[PBEsol-1/2] orthorhombic Cs2NaAlBi2 (Ibam): PBEsol-1/2 lowest direct band gap minus fundamental band gap = 0.13 eV